Relaxed structures from a DFT study of interstitial Ca at the 30° Shockley partial in Si (Fd-3m)

They can include metastable forms and reference structures, such as a clean host or a free molecule. Learned potentials proposed many of the starting structures, and made any amorphous part.

The defect in the perfect supercell (CaSi576, charge +2), relaxed in r2SCAN:
577
Lattice="20.0042 -18.8602 0 20.0042 18.8602 0 0 0 15.3993" pbc="T T T"
Si 19.995 -16.506 0.001
Si 22.217 -15.723 0.004
Si 15.553 -13.36 0
Si 22.191 -13.365 0.01
Si 17.774 -12.574 0.001
Si 24.404 -12.567 0.033
Si 11.113 -10.217 0
Si 17.775 -10.218 0
Si 24.42 -10.21 0.005
Si 13.335 -9.432 0
Si 19.995 -9.429 0.002
Si 26.635 -9.405 0.032
Si 13.336 -7.076 0
Si 19.999 -7.072 0.001
Si 26.656 -7.048 0.005
Si 8.892 -6.291 0
Si 15.558 -6.291 0
Si 22.22 -6.282 0.002
Si 28.874 -6.247 0.032
Si 8.891 -3.934 0
Si 15.561 -3.935 0
Si 22.224 -3.926 0
Si 28.888 -3.894 0.01
Si 35.567 -3.918 0.002
Si 4.444 -3.151 0.001
Si 11.114 -3.152 0
Si 17.782 -3.147 0
Si 24.445 -3.136 0.002
Si 31.119 -3.132 0.004
Si 4.437 -0.796 0.002
Si 11.116 -0.796 0.001
Si 17.786 -0.79 0
Si 24.449 -0.78 0
Si 31.117 -0.775 0.001
Si 37.783 -0.783 0.001
Si 6.662 -0.019 0.002
Si 13.342 -0.02 0.003
Si 20.007 -0.001 0
Si 26.671 0.007 0.001
Si 33.341 0.005 0.001
Si 6.649 2.337 0.009
Si 13.357 2.335 0.008
Si 20.011 2.356 0
Si 26.673 2.363 0
Si 33.338 2.361 0.001
Si 8.883 3.091 0.011
Si 15.574 3.133 0.002
Si 22.232 3.145 0
Si 28.896 3.146 0
Si 35.561 3.144 0.001
Si 15.587 5.489 0.008
Si 22.234 5.502 0
Si 28.896 5.503 0
Si 17.803 6.288 0.003
Si 24.455 6.289 0
Si 31.117 6.287 0
Si 17.791 8.645 0.001
Si 24.453 8.646 0
Si 20.013 9.432 0
Si 26.675 9.43 0
Si 13.382 9.455 0.012
Si 13.349 11.812 0.009
Si 20.008 11.789 0.001
Si 26.674 11.786 0
Si 15.573 12.585 0.002
Si 22.231 12.572 0
Si 22.225 14.928 0.001
Si 17.786 15.72 0.001
Si 20.001 18.858 0.002
Si 8.845 5.436 0.075
Si 11.159 8.708 0.075
Si 11.218 6.213 0.175
Si 18.887 -15.719 1.927
Si 18.876 -13.362 1.928
Si 25.537 -13.371 1.937
Si 14.444 -12.574 1.925
Si 21.094 -12.573 1.935
Si 14.444 -10.218 1.925
Si 21.101 -10.216 1.928
Si 27.777 -10.212 1.932
Si 10.003 -9.432 1.925
Si 16.666 -9.432 1.925
Si 23.321 -9.424 1.934
Si 10.003 -7.075 1.925
Si 16.669 -7.076 1.924
Si 23.33 -7.067 1.927
Si 30.009 -7.047 1.937
Si 12.225 -6.292 1.925
Si 18.889 -6.287 1.926
Si 25.549 -6.273 1.934
Si 32.234 -6.273 1.933
Si 5.556 -3.933 1.926
Si 12.227 -3.935 1.925
Si 18.893 -3.931 1.925
Si 25.556 -3.917 1.928
Si 32.231 -3.917 1.928
Si 7.78 -3.152 1.926
Si 14.45 -3.154 1.926
Si 21.114 -3.142 1.926
Si 27.775 -3.124 1.935
Si 34.455 -3.137 1.927
Si 1.107 -0.788 1.926
Si 7.777 -0.796 1.928
Si 14.456 -0.798 1.928
Si 21.118 -0.785 1.925
Si 27.781 -0.77 1.929
Si 34.45 -0.781 1.926
Si 3.33 -0.006 1.927
Si 10.004 -0.021 1.929
Si 16.676 -0.007 1.926
Si 23.339 0.003 1.926
Si 30.005 0.007 1.927
Si 36.673 0.001 1.926
Si 10.004 2.335 1.942
Si 16.682 2.35 1.928
Si 3.323 2.35 1.928
Si 23.342 2.36 1.925
Si 30.006 2.363 1.926
Si 36.669 2.357 1.926
Si 5.545 3.133 1.933
Si 12.237 3.091 1.94
Si 18.902 3.142 1.926
Si 25.563 3.148 1.925
Si 32.228 3.146 1.926
Si 18.908 5.498 1.928
Si 25.565 5.504 1.924
Si 32.226 5.502 1.925
Si 14.501 6.293 1.94
Si 21.127 6.289 1.926
Si 27.786 6.288 1.924
Si 21.122 8.645 1.925
Si 27.785 8.645 1.925
Si 14.469 8.65 1.942
Si 16.69 9.436 1.929
Si 23.344 9.432 1.925
Si 16.678 11.793 1.928
Si 23.341 11.788 1.925
Si 18.9 12.576 1.926
Si 25.564 12.571 1.925
Si 18.894 14.933 1.926
Si 21.117 15.715 1.926
Si 29.993 -9.404 1.964
Si 7.75 6.29 1.964
Si 12.312 5.439 2.056
Si 11.112 -10.216 3.85
Si 13.334 -9.432 3.85
Si 13.336 -7.076 3.849
Si 8.892 -6.291 3.85
Si 15.559 -6.293 3.849
Si 15.562 -3.938 3.849
Si 17.782 -3.147 3.85
Si 17.787 -0.791 3.85
Si 20.008 -0.001 3.85
Si 20.013 2.355 3.85
Si 22.233 3.145 3.85
Si 22.237 5.502 3.849
Si 28.895 5.503 3.85
Si 24.457 6.29 3.849
Si 31.116 6.287 3.85
Si 24.453 8.646 3.849
Si 26.675 9.43 3.85
Si 19.997 -16.506 3.851
Si 22.218 -15.72 3.852
Si 15.55 -13.36 3.851
Si 22.212 -13.363 3.853
Si 17.77 -12.574 3.852
Si 24.431 -12.572 3.858
Si 17.774 -10.218 3.851
Si 24.44 -10.215 3.852
Si 19.994 -9.429 3.853
Si 26.661 -9.423 3.856
Si 19.999 -7.072 3.851
Si 26.668 -7.065 3.852
Si 22.22 -6.283 3.852
Si 28.887 -6.271 3.858
Si 8.892 -3.935 3.851
Si 22.224 -3.926 3.851
Si 28.893 -3.915 3.853
Si 35.565 -3.925 3.851
Si 11.115 -3.155 3.851
Si 4.446 -3.147 3.851
Si 24.444 -3.136 3.853
Si 31.116 -3.135 3.852
Si 4.442 -0.79 3.851
Si 11.118 -0.799 3.854
Si 24.449 -0.779 3.851
Si 31.116 -0.778 3.851
Si 37.783 -0.785 3.851
Si 6.666 -0.008 3.851
Si 13.344 -0.023 3.856
Si 26.669 0.01 3.853
Si 33.339 0.004 3.851
Si 6.662 2.348 3.854
Si 13.355 2.33 3.866
Si 26.672 2.366 3.851
Si 33.337 2.36 3.85
Si 8.885 3.131 3.856
Si 15.571 3.136 3.853
Si 28.895 3.147 3.85
Si 35.559 3.144 3.851
Si 8.888 5.487 3.865
Si 15.591 5.494 3.866
Si 11.104 6.293 3.882
Si 17.807 6.288 3.856
Si 17.796 8.645 3.854
Si 11.125 8.65 3.865
Si 13.346 9.439 3.857
Si 20.016 9.433 3.851
Si 13.343 11.796 3.854
Si 20.01 11.79 3.851
Si 26.674 11.786 3.85
Si 15.565 12.579 3.852
Si 22.232 12.574 3.85
Si 22.228 14.931 3.851
Si 17.784 15.718 3.851
Si 20.002 18.858 3.851
Si 18.887 -15.718 5.775
Si 18.882 -13.362 5.775
Si 25.551 -13.365 5.775
Si 14.441 -12.574 5.775
Si 21.102 -12.573 5.775
Si 14.443 -10.217 5.775
Si 21.108 -10.216 5.775
Si 27.78 -10.214 5.775
Si 10.002 -9.432 5.775
Si 16.664 -9.432 5.775
Si 23.329 -9.426 5.775
Si 30 -9.421 5.775
Si 10.003 -7.076 5.775
Si 16.668 -7.076 5.775
Si 23.333 -7.069 5.775
Si 30.008 -7.062 5.775
Si 12.226 -6.293 5.775
Si 18.889 -6.287 5.775
Si 25.553 -6.281 5.775
Si 32.23 -6.278 5.775
Si 5.557 -3.932 5.775
Si 12.228 -3.938 5.775
Si 18.892 -3.93 5.775
Si 25.558 -3.923 5.775
Si 32.23 -3.921 5.775
Si 14.452 -3.159 5.775
Si 7.78 -3.15 5.775
Si 21.113 -3.142 5.775
Si 27.778 -3.132 5.775
Si 34.453 -3.139 5.775
Si 1.108 -0.788 5.775
Si 7.779 -0.793 5.775
Si 14.46 -0.806 5.775
Si 21.118 -0.785 5.775
Si 27.782 -0.776 5.775
Si 34.45 -0.782 5.775
Si 3.331 -0.004 5.775
Si 10.003 -0.012 5.775
Si 16.677 -0.008 5.775
Si 23.338 0.005 5.775
Si 30.005 0.006 5.775
Si 36.673 0.001 5.775
Si 10.005 2.344 5.775
Si 16.684 2.349 5.775
Si 3.327 2.353 5.775
Si 23.342 2.361 5.775
Si 30.005 2.362 5.775
Si 36.669 2.357 5.775
Si 5.549 3.139 5.775
Si 12.227 3.131 5.775
Si 18.904 3.141 5.775
Si 32.227 3.145 5.775
Si 25.562 3.15 5.775
Si 12.241 5.49 5.775
Si 18.917 5.497 5.775
Si 25.564 5.506 5.775
Si 32.224 5.502 5.775
Si 7.767 6.289 5.775
Si 14.46 6.29 5.775
Si 21.133 6.289 5.775
Si 27.785 6.288 5.775
Si 14.461 8.646 5.775
Si 21.125 8.645 5.775
Si 27.785 8.645 5.775
Si 16.682 9.434 5.775
Si 23.346 9.432 5.775
Si 16.677 11.791 5.775
Si 23.342 11.788 5.775
Si 18.899 12.576 5.775
Si 25.564 12.572 5.775
Si 18.894 14.932 5.775
Si 21.117 15.716 5.775
Si 19.997 -16.506 7.699
Si 22.219 -15.72 7.698
Si 15.55 -13.36 7.698
Si 22.212 -13.363 7.697
Si 17.77 -12.574 7.697
Si 24.431 -12.572 7.692
Si 11.112 -10.216 7.7
Si 17.774 -10.218 7.699
Si 24.44 -10.215 7.699
Si 13.334 -9.432 7.7
Si 19.994 -9.429 7.697
Si 26.661 -9.423 7.695
Si 13.336 -7.076 7.7
Si 19.999 -7.072 7.699
Si 26.668 -7.065 7.699
Si 8.892 -6.291 7.7
Si 15.559 -6.293 7.7
Si 22.22 -6.283 7.698
Si 28.887 -6.271 7.692
Si 8.892 -3.935 7.699
Si 15.562 -3.938 7.701
Si 22.224 -3.926 7.699
Si 28.893 -3.915 7.697
Si 35.565 -3.925 7.699
Si 11.115 -3.155 7.699
Si 4.446 -3.147 7.699
Si 17.782 -3.147 7.7
Si 24.444 -3.136 7.697
Si 31.116 -3.135 7.698
Si 4.442 -0.79 7.699
Si 11.118 -0.799 7.696
Si 17.788 -0.791 7.7
Si 24.449 -0.779 7.699
Si 31.116 -0.778 7.699
Si 37.783 -0.785 7.699
Si 6.666 -0.008 7.698
Si 13.344 -0.024 7.694
Si 20.008 -0.001 7.7
Si 26.669 0.01 7.697
Si 33.339 0.004 7.699
Si 6.662 2.348 7.696
Si 13.355 2.33 7.684
Si 20.013 2.355 7.7
Si 26.672 2.366 7.699
Si 33.337 2.36 7.699
Si 8.885 3.131 7.694
Si 15.571 3.136 7.698
Si 22.233 3.145 7.7
Si 28.895 3.147 7.7
Si 35.559 3.144 7.699
Si 8.888 5.487 7.685
Si 15.592 5.494 7.684
Si 22.237 5.502 7.701
Si 28.895 5.503 7.7
Si 11.104 6.293 7.668
Si 17.807 6.288 7.694
Si 24.456 6.29 7.701
Si 31.116 6.287 7.7
Si 17.796 8.645 7.696
Si 24.453 8.646 7.7
Si 11.125 8.651 7.686
Si 13.345 9.439 7.694
Si 20.016 9.433 7.699
Si 26.675 9.43 7.7
Si 13.342 11.796 7.696
Si 20.01 11.79 7.699
Si 26.674 11.786 7.7
Si 15.565 12.579 7.699
Si 22.232 12.574 7.7
Si 22.228 14.93 7.699
Si 17.784 15.718 7.699
Si 20.002 18.858 7.699
Si 12.313 5.439 9.492
Si 18.887 -15.719 9.623
Si 18.876 -13.362 9.621
Si 25.537 -13.371 9.613
Si 14.444 -12.574 9.624
Si 21.094 -12.573 9.615
Si 14.444 -10.218 9.624
Si 21.101 -10.216 9.622
Si 27.777 -10.212 9.619
Si 10.003 -9.432 9.625
Si 16.666 -9.432 9.624
Si 23.32 -9.424 9.616
Si 29.993 -9.404 9.586
Si 10.003 -7.075 9.625
Si 16.669 -7.076 9.625
Si 23.33 -7.067 9.623
Si 30.009 -7.047 9.613
Si 12.225 -6.292 9.625
Si 18.889 -6.287 9.624
Si 25.549 -6.273 9.616
Si 32.234 -6.273 9.618
Si 5.556 -3.933 9.624
Si 12.227 -3.935 9.625
Si 18.893 -3.931 9.625
Si 25.556 -3.916 9.622
Si 32.231 -3.917 9.622
Si 7.78 -3.152 9.624
Si 14.45 -3.154 9.624
Si 21.114 -3.142 9.624
Si 27.775 -3.124 9.615
Si 34.455 -3.137 9.623
Si 1.107 -0.788 9.624
Si 7.777 -0.796 9.622
Si 14.456 -0.798 9.622
Si 21.118 -0.785 9.625
Si 27.781 -0.77 9.621
Si 34.45 -0.781 9.624
Si 3.33 -0.006 9.623
Si 10.004 -0.021 9.621
Si 16.676 -0.007 9.624
Si 23.338 0.004 9.624
Si 30.005 0.007 9.623
Si 36.673 0.001 9.624
Si 10.004 2.335 9.608
Si 16.683 2.35 9.622
Si 3.323 2.35 9.622
Si 23.342 2.36 9.625
Si 30.006 2.363 9.624
Si 36.669 2.357 9.624
Si 5.546 3.133 9.618
Si 12.238 3.09 9.61
Si 18.902 3.141 9.624
Si 25.563 3.148 9.625
Si 32.228 3.146 9.624
Si 18.908 5.498 9.622
Si 25.565 5.504 9.626
Si 32.227 5.502 9.624
Si 7.749 6.29 9.586
Si 14.502 6.292 9.61
Si 21.127 6.289 9.624
Si 27.786 6.288 9.626
Si 14.469 8.65 9.608
Si 21.122 8.645 9.625
Si 27.785 8.645 9.625
Si 16.69 9.435 9.621
Si 23.344 9.432 9.625
Si 16.678 11.793 9.622
Si 23.341 11.788 9.625
Si 18.9 12.576 9.624
Si 25.564 12.571 9.624
Si 18.894 14.933 9.624
Si 21.117 15.715 9.624
Si 11.218 6.212 11.373
Si 19.995 -16.506 11.548
Si 22.217 -15.723 11.546
Si 15.553 -13.36 11.549
Si 22.191 -13.365 11.54
Si 17.774 -12.574 11.549
Si 24.404 -12.567 11.517
Si 11.113 -10.217 11.549
Si 17.775 -10.218 11.549
Si 24.42 -10.21 11.546
Si 13.335 -9.432 11.55
Si 19.995 -9.429 11.548
Si 26.635 -9.405 11.519
Si 13.336 -7.076 11.55
Si 19.999 -7.072 11.549
Si 26.656 -7.048 11.546
Si 8.892 -6.291 11.55
Si 15.558 -6.291 11.55
Si 22.22 -6.282 11.548
Si 28.873 -6.247 11.518
Si 8.891 -3.934 11.549
Si 15.561 -3.935 11.55
Si 22.224 -3.926 11.549
Si 28.888 -3.894 11.54
Si 35.567 -3.919 11.548
Si 4.444 -3.151 11.549
Si 11.114 -3.152 11.55
Si 17.782 -3.147 11.549
Si 24.445 -3.136 11.548
Si 31.119 -3.132 11.546
Si 4.437 -0.796 11.548
Si 11.116 -0.795 11.549
Si 17.787 -0.79 11.549
Si 24.449 -0.78 11.549
Si 31.117 -0.776 11.549
Si 37.783 -0.784 11.549
Si 6.662 -0.019 11.548
Si 13.342 -0.02 11.547
Si 20.007 -0.001 11.549
Si 26.671 0.007 11.549
Si 33.341 0.005 11.549
Si 6.649 2.337 11.541
Si 13.357 2.335 11.542
Si 20.011 2.356 11.549
Si 26.673 2.363 11.55
Si 33.339 2.361 11.549
Si 8.883 3.091 11.539
Si 15.574 3.133 11.548
Si 22.232 3.145 11.549
Si 28.895 3.146 11.55
Si 35.561 3.144 11.549
Si 8.845 5.435 11.474
Si 15.587 5.489 11.542
Si 22.234 5.502 11.55
Si 28.896 5.503 11.55
Si 17.803 6.288 11.547
Si 31.117 6.287 11.55
Si 17.791 8.645 11.549
Si 24.453 8.646 11.55
Si 11.16 8.708 11.474
Si 20.013 9.432 11.55
Si 26.675 9.43 11.55
Si 13.382 9.455 11.539
Si 13.349 11.812 11.541
Si 20.008 11.789 11.549
Si 26.674 11.786 11.549
Si 15.574 12.585 11.548
Si 22.231 12.572 11.549
Si 22.225 14.928 11.549
Si 17.786 15.72 11.549
Si 20.002 18.858 11.548
Si 24.455 6.289 11.55
Si 18.89 -15.717 13.475
Si 18.882 -13.361 13.474
Si 25.393 -13.419 13.475
Si 14.444 -12.574 13.474
Si 21.102 -12.571 13.475
Si 14.445 -10.218 13.474
Si 21.102 -10.215 13.475
Si 27.692 -10.151 13.475
Si 10.003 -9.432 13.474
Si 16.666 -9.432 13.475
Si 23.321 -9.422 13.475
Si 30.006 -9.208 13.474
Si 10.003 -7.075 13.474
Si 16.669 -7.076 13.474
Si 23.328 -7.066 13.475
Si 30.006 -6.896 13.474
Si 12.226 -6.292 13.474
Si 18.889 -6.287 13.475
Si 25.547 -6.273 13.475
Si 32.268 -6.248 13.475
Si 5.556 -3.933 13.475
Si 12.227 -3.935 13.474
Si 18.893 -3.93 13.474
Si 25.555 -3.917 13.475
Si 32.24 -3.895 13.475
Si 7.78 -3.152 13.475
Si 14.45 -3.152 13.474
Si 21.114 -3.142 13.475
Si 27.777 -3.131 13.474
Si 34.465 -3.126 13.475
Si 1.1 -0.794 13.475
Si 7.777 -0.795 13.475
Si 14.455 -0.796 13.474
Si 21.118 -0.785 13.474
Si 27.782 -0.775 13.475
Si 34.455 -0.772 13.475
Si 3.323 -0.019 13.475
Si 10.002 -0.016 13.475
Si 16.675 -0.007 13.474
Si 23.338 0.004 13.475
Si 30.006 0.005 13.475
Si 36.677 0.005 13.475
Si 3.306 2.334 13.475
Si 10.003 2.343 13.475
Si 16.682 2.35 13.475
Si 23.342 2.36 13.475
Si 30.006 2.362 13.475
Si 36.672 2.361 13.475
Si 5.533 3.093 13.475
Si 12.24 3.092 13.475
Si 18.902 3.142 13.475
Si 25.563 3.147 13.475
Si 32.228 3.145 13.475
Si 12.315 5.437 13.474
Si 18.906 5.499 13.475
Si 25.564 5.504 13.475
Si 32.227 5.502 13.474
Si 7.568 6.213 13.474
Si 14.5 6.289 13.475
Si 21.126 6.289 13.475
Si 27.786 6.288 13.474
Ca 9.998 7.073 13.474
Si 14.46 8.647 13.475
Si 21.122 8.645 13.475
Si 27.785 8.645 13.474
Si 16.684 9.434 13.475
Si 23.344 9.432 13.474
Si 16.675 11.791 13.475
Si 23.341 11.788 13.475
Si 18.898 12.574 13.475
Si 25.563 12.571 13.475
Si 18.891 14.93 13.475
Si 21.114 15.711 13.475
